Calculated properties

With DFT-PBE, we obtain for the (11-20) surface of LiSbTe2 (P-3m1) (6.4 Å film) a CBM depth below vacuum of 4.74 eV.